Simulation summary

harmonic transition-state theory on RPBE//rev-vdW-DF2 gives the reaction Rh(acac)3* + H* → Rh(acac)2* + Hacac* on Rh(211) precovered with 10.1 H per nm² (1.78 nm² cell, Hacac: acetylacetone (enol), acac: acetylacetonate) (remark: the barrier may be too low, as DFT didn't follow the whole path; a lower path may have been missed; only an estimate, as no saddle converged; may be too fast, as any rise to the separated fragments isn't counted) a log10 of the site-normalized forward rate constant in s⁻¹ at unit coverages, 200 °C of -6.1, a log10 of the site-normalized forward rate constant in s⁻¹ at unit coverages, 300 °C of -2.7 and a log10 of the site-normalized forward rate constant in s⁻¹ at unit coverages, 400 °C of -0.3.
harmonic transition-state theory on RPBE//rev-vdW-DF2 predicts that the elementary step *Ti(CH₃)Cl₃ → *Ti(CH₃)Cl₂ + *Cl on the Si/Ti-terminated (131) facet of TiSi₂ (C54 structure, a < b < c) (remark: the barrier may be too low, as DFT didn't follow the whole path; it probably has a faster way to split) has a log₁₀ of the forward rate constant kf (s⁻¹) at 200 °C of 11.6, a log₁₀ of the forward rate constant kf (s⁻¹) at 300 °C of 11.8, a log₁₀ of the forward rate constant kf (s⁻¹) at 400 °C of 11.9, a log10 of the reverse reaction rate per site in s⁻¹ at unit coverages and 300 °C of -0.3 and a log10 of the reaction probability per gas-surface collision at 300 °C of 0.0.
harmonic transition-state theory on r2SCAN+rVV10//rev-vdW-DF2 predicts that the dissociation of adsorbed SiHCl₃ into adsorbed SiHCl₂ and adsorbed Cl on the Si-terminated (111) surface of CoSi₂ precovered with 4.0 cyclopentadienyl (Cp) per nm² (1.49 nm² cell) (remark: the same calculation in rev-vdW-DF2 missed its lab check on clean surfaces' barriers; the layer has a lower arrangement that the search missed; the barrier may be too low, as DFT didn't follow the whole path) has a log₁₀ of the forward rate constant kf (s⁻¹) at 200 °C of -7.1, a log₁₀ of the forward rate constant kf (s⁻¹) at 300 °C of -3.6, a log₁₀ of the forward rate constant kf (s⁻¹) at 400 °C of -1.2 and a base-10 logarithm of the reaction probability per incident gas molecule at 300 °C, if not blocked by the layer of -15.9.
harmonic transition-state theory on RPBE//rev-vdW-DF2 gives (CH₃)₃CNH₂(ads) → CH₃C(CH₂)(CH₃)NH₂(ads) + H(ads) on Ru(0001) with 0.6 nm⁻² of preadsorbed para-cymene (1.59 nm² cell, cymene: p-cymene) (remark: may be too fast, as any rise to the separated fragments isn't counted) a log₁₀ of the forward rate constant kf (s⁻¹) at 200 °C of 4.3, a log₁₀ of the forward rate constant kf (s⁻¹) at 300 °C of 5.7 and a log₁₀ of the forward rate constant kf (s⁻¹) at 400 °C of 6.7.